Simulation summary

ordered HgS₀.₅Se₀.₅(112̄0) surface in P3m1, slab thickness = 4.3 Å by DFT-PBEsol -> ionization energy 5.54 eV
HfWO4 in P21, (100) surface, 9.8 Å film by PW91 -> ionization energy 4.79 eV
HfO2 in Pca21, (100) surface, 10.5 Å film by DFT (LDA) -> ionization energy 7.40 eV
molybdic oxide-II, isolated sheet, layer count 1 by vdW-DF-cx -> ionization energy 8.29 eV; vs experimental value: MoO3 (Pnma): ionisation energy 9.5 eV
Pb4SnS4Se in I4mm, (100) surface, 8.5 Å film by HSEsol -> ionization energy 5.07 eV
HfSSe in P2₁/m, isolated sheet, 3-layer slab by PBE+D3(BJ) -> ionization energy 5.75 eV
ZrO₂ (zirconium oxide) in P4₂/nmc, (1 0 0) surface plane, slab thickness = 3.6 Å by DFT-PBE -> ionization energy 6.25 eV
SiGe in Ama2, (100) surface, 5.9 Å film, hydrogen-capped by DFT-r2SCAN -> ionization energy 4.84 eV
ordered Sb₂Se₁.₅S₁.₅ in P2/m, isolated sheet, layer count 1 by PBE+D3(BJ) -> ionization energy 5.54 eV
O₃PbSn₂ in P2₁/m, isolated sheet, 2-layer slab by DFT (LDA) -> ionization energy 4.70 eV
ordered AlP₀.₅As₀.₅(112̄0) surface in R3m, slab thickness = 9.9 Å by HSE06@PBE -> ionization energy 5.91 eV
ordered In₀.₄Ga₀.₆As(0 1 0) surface in Cm, slab thickness = 6.2 Å by DFT-PBEsol -> ionization energy 4.97 eV
ZnSiN2 in R3m, (11-20) surface, 6.2 Å film by PW91 -> ionization energy 5.56 eV
Ge₂SeSnTe₂(112̄0) surface in P3m1, slab thickness = 8.3 Å by DFT-PBE -> ionization energy 4.57 eV
ordered CsBr₀.₅Cl₀.₅(112̄0) surface in R3̄m, slab thickness = 10.0 Å by DFT-PBEsol -> ionization energy 5.36 eV
GeI₂LaY in R3m, isolated sheet, layer count 1 by PBE+D3(BJ) (remark: doubtful) -> ionization energy 4.79 eV